{"compound": "Sc4BS3", "space_group": "Cmmm", "method": "HSE06 hybrid DFT", "frequency of the lowest Γ-point optical mode (negative values denote imaginary frequencies) [1/cm]": 161.6}
{"compound": "LiCaScF6", "space_group": "P3", "method": "GGA-PBEsol", "frequency of the lowest Γ-point optical mode (negative values denote imaginary frequencies) [1/cm]": 136.9, "one-third of the trace of the high-frequency dielectric tensor": 2.653, "orientationally averaged refractive index in the long-wavelength limit": 1.629, "refractive index difference n_e − n_o": 0.028}
{"compound": "TiCu3S4", "space_group": "I-42m", "method": "PET-MAD-S 1.6 (machine-learned potential)", "frequency of the lowest Γ-point optical mode (negative values denote imaginary frequencies) [1/cm]": 76.31}
{"compound": "Pt5GaP", "space_group": "P4/mmm", "system": "constrained to the Pt5SnP lattice", "method": "r2SCAN meta-GGA", "frequency of the lowest Γ-point optical mode (negative values denote imaginary frequencies) [1/cm]": 46.27}
{"compound": "TiMo2", "space_group": "Cmmm", "method": "GGA-PBEsol", "frequency of the lowest Γ-point optical mode (negative values denote imaginary frequencies) [1/cm]": 136.6}
{"compound": "CsNa2As", "space_group": "Fm-3m", "method": "PBEsol+D3", "frequency of the lowest Γ-point optical mode (negative values denote imaginary frequencies) [1/cm]": 59.96}
{"compound": "KGaSe2", "space_group": "I4/mcm", "method": "HSE06 hybrid DFT", "frequency of the lowest Γ-point optical mode (negative values denote imaginary frequencies) [1/cm]": 75.10}
{"compound": "Nb6RuAlC4", "space_group": "P-6m2", "method": "GGA-PBEsol", "frequency of the lowest Γ-point optical mode (negative values denote imaginary frequencies) [1/cm]": 45.52, "phonon-limited basal-plane resistivity at 300 K [micro-ohm cm]": 51.34, "e-ph resistivity at 300 K (I ∥ c) [micro-ohm cm]": 136.5, "dimensionless electron–phonon coupling λ_el-ph": 0.591, "electronic mean free path at T = 300 K [nm]": 3.659}
{"compound": "LiGaS2", "space_group": "I-42d", "system": "on the lattice of LiInS2", "method": "r2SCAN meta-GGA", "frequency of the lowest Γ-point optical mode (negative values denote imaginary frequencies) [1/cm]": 125.2, "one-third of the trace of the high-frequency dielectric tensor": 4.505, "orientationally averaged refractive index in the long-wavelength limit": 2.123, "refractive index difference n_e − n_o": 0.129}
{"compound": "Ti3GaB", "space_group": "Pm-3m", "method": "optB88-vdW", "frequency of the lowest Γ-point optical mode (negative values denote imaginary frequencies) [1/cm]": 144.0}
{"compound": "Fr3CsPt2H4", "space_group": "Amm2", "system": "(100)-plane biaxial strain: +3%", "method": "r2SCAN meta-GGA", "frequency of the lowest Γ-point optical mode (negative values denote imaginary frequencies) [1/cm]": 14.57}
{"compound": "RhGeO4", "space_group": "Cmmm", "system": "uniaxial strain ε = -1% along [010]", "method": "HSE06 hybrid DFT", "frequency of the lowest Γ-point optical mode (negative values denote imaginary frequencies) [1/cm]": 144.0}